Simulation summary

r2SCAN meta-GGA run on TaBiBa2O6 in C2/m, -1% uniaxial strain along [001] finished: maximum first-shell O–neighbour separation r_max = 1.997 angstrom, average transverse strain = 0.355 %
HSE06 hybrid DFT run on BiAlO3 in C2/m, +1% biaxial strain in the (001) plane finished: maximum first-shell O–neighbour separation r_max = 2.074 angstrom, ε_⊥ (normal to the (001) plane) = -0.828 %